Task: estimate the r²SCAN result for C4 Hf1 Ti3 [No. 65] (-1% biaxial strain in the (001) plane).
Answer: longest C–X distance (X = first-shell neighbor) 2.241 Å and lattice strain perpendicular to the (001) planes 0.528 %

Q: What does r²SCAN give for Bi1 Hf6 In1 [No. 200] (on the lattice of Ti6InBi)?
A: The bulk modulus B is 222 GPa.

Task: estimate the r²SCAN result for Cr4 Ta1 W4 [No. 139] (+2% biaxial strain in the (001) plane) (remark: doubtful).
Answer: energy relative to the unstrained structure 17.82 meV per atom

Q: What does N12 give for F6 In2 Mn1 Zn1 [No. 225] (remark: doubtful)?
A: The hole effective mass (harmonic mean over directions) is 2.564 mₑ.

Q: What does rev-vdW-DF2 give for Hf1 Se2 [No. 62]?
A: The volume is 20.5 Å3/atom.

Q: What does optB86b-vdW give for Hf1 N1 Nb1 [No. 129]?
A: The calculated Eg is 0.00 eV.

Q: What does r²SCAN give for MnTiVO4 [Cm] (+1.6% biaxial strain in the (010) plane, other dimensions held) (remark: doubtful: the average over energy may be far from the value at the Fermi level itself, and can even change the other way)?
A: The density of electronic states g(E) within roughly 0.2 eV on either side of the Fermi level is 0.166 states/eV per atom.

Q: What does PET-OMAD-S (machine-learned potential) give for Hf6SnSi [Pm-3]?
A: The bulk modulus B is 114 GPa.

Task: estimate the GGA-PBEsol result for Bi2 Na1 Nb1 Se6 [No. 12].
Answer: mean distance d_avg of the 7 nearest atoms from the Na site 3.266 Å

Q: What does GGA-PBEsol give for Al1 Ga1 S2 Te1 [No. 44]?
A: The calculated Eg is 1.92 eV.

Q: What does B3PW91 give for Cu1 Ga1 O6 Si2 [No. 146] (at 20 GPa)?
A: The calculated smallest direct gap is 3.735 eV.

Q: What does ωB97X give for Mg1 Pb1 Te4 Zn2 [No. 38]?
A: The calculated Eg is 4.58 eV.

Task: estimate the GGA-PBEsol result for Ru3CuGa4 [R-3m] (at 4 GPa).
Answer: density of electronic states g(E) within roughly 0.2 eV on either side of the Fermi level 0.263 states/eV per atom

Q: What does HSE06 give for Co1 Ti1 [No. 221] (-2.4% uniaxial strain along [111]) (remark: doubtful)?
A: The largest single-site spin moment (m_max) is 1.585 μ_B.

Q: What does OFR2 give for Au1 K1 Se2 Te1 [No. 15]?
A: The ΔHf is -0.47 eV per atom.

Q: What does r²SCAN give for Cl6 Cs1 K1 Na1 Y1 [No. 216] (on the lattice of CsRbNaYCl6)?
A: The average nearest-neighbor distance ⟨dNN⟩ is 2.861 Å and the mean distance d_avg of the 12 nearest atoms from the K site is 3.773 Å.